First-principles data

DFT (PBEsol) gives monoclinic Sr₂LaSbO₆ (space group C2/m, #12) a bulk modulus of 129 GPa.
PET-OMAD-S (machine-learned potential) predicts that orthorhombic yttrium oxide fluoride (space group Pnma, #62) has a bulk modulus of 96 GPa.
MACE-MPA-0 (machine-learned potential) predicts that monoclinic CdGe₂ZnO₄ (space group Pm, #6) (remark: doubtful: the cell is unstable against strain in DFT) has a bulk modulus of 37 GPa.
PET-MAD-S 1.6+D3(BJ) (machine-learned potential) gives LaY3TeSe3At4 (space group Cm) a bulk modulus of 22 GPa.
PET-OMat-S (machine-learned potential) gives monoclinic TaTiHf₃NbSi₄ (space group Pm, #6) a bulk modulus of 163 GPa.
PET-OMat-S (machine-learned potential) gives trigonal YAlN₂ (space group P3m1, #156) a bulk modulus of 129 GPa.
SevenNet-l3i5+D3(BJ) (machine-learned potential) predicts that trigonal CdGa₂GeO₆ (space group P3̄m1, #164) has a bulk modulus of 82 GPa.
rVV10 gives trigonal HfZrNbTe₆ (space group P3m1, #156) a bulk modulus of 32 GPa.
MACE-MPA-0 (machine-learned potential) gives ZnHg4S4Te (space group I-4) a bulk modulus of 42 GPa.
DFT (PBEsol) predicts that BaCaZnSn (space group F-43m) has a bulk modulus of 33 GPa.
hybrid DFT (HSE06) gives cubic K₂TiTaO₆ (space group Fm3̄m, #225) a bulk modulus of 185 GPa.
PET-OMat-S (machine-learned potential) predicts that rhombohedral B₇N₆Sb (space group R3m, #160) (remark: doubtful: the cell is unstable against strain in DFT) has a bulk modulus of 251 GPa.
DFT (PBEsol) gives tetragonal InGa₂Al₃P₆ (space group P4̄m2, #115) a bulk modulus of 83 GPa.
N12 predicts that orthorhombic LiCd₂InTe₂Se₂ (space group Fmm2, #42) has a bulk modulus of 34 GPa.
SevenNet-0 (machine-learned potential) gives rhombohedral Be₂Zn₃Se₄Te (space group R3m, #160) a bulk modulus of 63 GPa.
DFT (PBEsol) gives CaYCu2Ga4 (space group Amm2) a bulk modulus of 83 GPa.
PET-OMAD-S (machine-learned potential) gives CdIn4P4S (space group R3m) a bulk modulus of 62 GPa.
hybrid DFT (HSE06) gives half-Heusler TaIrSn a bulk modulus of 204 GPa.
DFT (r2SCAN) predicts that MgTaAu2 (space group Pmmm) has a bulk modulus of 136 GPa.
PET-OMat-S (machine-learned potential) gives tetragonal Mg₄CuZn (space group I422, #97) a bulk modulus of 49 GPa.
PET-OMAD-S (machine-learned potential) gives Hg8SSe7 (space group P3m1) a bulk modulus of 50 GPa.
DFT (PBEsol) predicts that Ca4Au2AsP (space group P2/m) has a bulk modulus of 40 GPa.
PET-OMat-S (machine-learned potential) gives trigonal Mn₇Al₂ (space group P3̄m1, #164) a bulk modulus of 123 GPa.
DFT (PBEsol) predicts that tetragonal V₆Zn₂C (space group I4/mmm, #139) has a bulk modulus of 196 GPa.